DFT results

Calculations on monoclinic Cu2Ga2TeS3 (space group #5) with HSE06 + SOC yield a undoped conductivity over relaxation time (best conducting, 900 K) of 0.00011 ×10¹⁸ per Ω m s, a undoped conductivity over relaxation time (second, 900 K) of 0.00010 ×10¹⁸ per Ω m s and a undoped conductivity over relaxation time (third, 900 K) of 9.8e-05 ×10¹⁸ per Ω m s.